First-principles data

According to rev-vdW-DF2, Al(acac)I2 adsorbed on the Al termination of Ni2Al3(10-11) (acac: acetylacetonate) (remark: some starts fell apart, so it may be short-lived) has a d(C_ads–Al_surf), shortest of 2.21 angstrom, a d(O_ads–Al_surf), shortest of 1.92 angstrom, a d(I_ads–Al_surf), shortest of 2.94 angstrom, a longest carbon-carbon bond length in the adsorbate of 1.51 angstrom, a longest aluminum-oxygen bond length in the adsorbate of 1.82 angstrom and a longest carbon-oxygen bond length in the adsorbate of 1.49 angstrom.